Computed values

Task: estimate the rSCAN result for substitutional magnesium on the gallium site (Mg_Ga) in rhombohedral AlGaNP [#160] (25% Mg-doped).
Answer: calculated HOMO-LUMO gap 0.000 eV

Q: What does DFT-PBE give for a neutral arsenic monovacancy (V_As) (next to 4 In) in trigonal AlIn₂As₃ [#156] (24-site supercell) (remark: doubtful: the moment doesn't fit the electron count, so bands are partly filled on this k-mesh)?
A: The calculated HOMO-LUMO gap is 0.000 eV.

Q: What does DFT-PBE give for a neutral selenium monovacancy (V_Se) in α-InCuSe₂ (32-site supercell)?
A: The calculated HOMO-LUMO gap is 0.090 eV.

Task: estimate the PBEsol+D3 result for substitutional tin on the cadmium site (Sn_Cd) in rhombohedral ZnCdO₂ [#160] (14.3% Sn-doped).
Answer: calculated HOMO-LUMO gap 0.118 eV